Computed values

1. sodium-doped SnSe with a dopant concentration of 10^16.3 cm⁻³, grown at 700 °C and anion share 1: VASP (PBEsol with hybrid band edges) (remark: in holes, at the solubility limit) common logarithm of the doping limit per cubic centimetre 20.44
2. BaGa2SiTe6 [C2/c]: r²SCAN+rVV10 formation enthalpy -0.63 eV per atom
3. Co₄Zn [P3m1]: DFT-r2SCAN formation enthalpy 0.03 eV per atom
4. Th₂Ir₂Pb [Cmmm]: DFT-PBEsol mass per unit volume 14.62 g/cm³, DOS(EF) 0.53 per eV per atom